We ran MACE-MPA-0 (machine-learned potential) on Ti6InSn (P21/m) (2 + 2 superlattice) and found that its compression modulus is 120 GPa.
When BiSeI (P6₃mc) is calculated with r2SCAN+D3(BJ), the compression modulus is 21 GPa.
We ran PET-OMat-S+D3(BJ) (machine-learned potential) on CaMg2S3 (P-3m1) and found that its compression modulus is 75 GPa.
We ran PET-OMat-S (machine-learned potential) on AlCo₂Ta (Fm3̄m) and found that its compression modulus is 197 GPa.
When ordered CdSe₀.₅S₀.₅ (P3m1) (2 + 2 superlattice) is calculated with HSE06, the compression modulus is 54 GPa.
We ran MACE-MPA-0 (machine-learned potential) on ordered Ba₀.₅Sr₀.₅Ga₃Al (Pmn2₁) (2 + 2 superlattice) and found that its compression modulus is 46 GPa.
When Fe₂Sr₂As₂N (C2/m) is calculated with r²SCAN, the compression modulus is 79 GPa.
When MoPt2-type Pt₂V is calculated with PBEsol, the compression modulus is 279 GPa.
When In4HgSeTe2 (P2/m) is calculated with PET-MAD-S 1.6 (machine-learned potential), the compression modulus is 38 GPa.
We ran MACE-MPA-0 (machine-learned potential) on CoRu₂Sc₃ (P4/mmm) and found that its compression modulus is 136 GPa.
When ordered Hg₀.₅Zn₀.₂₅Cd₀.₂₅S (Cm) (1 + 1 superlattice) is calculated with PET-MAD-S 1.6 (machine-learned potential), the compression modulus is 60 GPa.
We ran PET-OMat-S (machine-learned potential) on CoHfB₃ (Cmcm) and found that its compression modulus is 255 GPa.
When ordered Ta₀.₅Nb₀.₅S₂ (P3m1) (2 + 2 superlattice) is calculated with rVV10, the compression modulus is 52 GPa.
When CuBSeS (P4̄) (2 + 2 superlattice) is calculated with PBEsol, the compression modulus is 113 GPa.
We ran MACE-MPA-0 (machine-learned potential) on ScAgS₂ (I4̄2d) and found that its compression modulus is 49 GPa.
We ran r²SCAN on ordered AlAs₀.₅P₀.₅ (P6̄m2) (3 + 3 superlattice) and found that its compression modulus is 103 GPa.